r2SCAN+rVV10 predicts that tetrakis(ethylmethylamido)hafnium adsorbed on α-cristobalite SiO2(101) with 4.9 Si-H per nm² (1.63 nm² cell) has a nearest-neighbour distance from the molecule's Hf to surface H of 3.06 Å and a net QTAIM (Bader) charge of the adsorbed species of 0.01 e.
r2SCAN+rVV10 predicts that the reaction [C8H17S]* + Hf(NMe2)4 → NMe2* + [C8H17S]Hf(NMe2)3 (Hf(NMe2)4 = tetrakis(dimethylamido)hafnium) at a full inhibitor layer of 1-octanethiol (bound by OctSH + OH* → C8H17S* + H2O; 4.2 per nm²), less one molecule per cell, on a-HfO2 (6.7 OH/nm²) (1.19 nm² of surface per supercell) (remark: not checked against measurements; one patch of a glass that a learned potential made) has a ΔEr for forming the adsorbed products from the non-interacting reactants of -0.15 eV.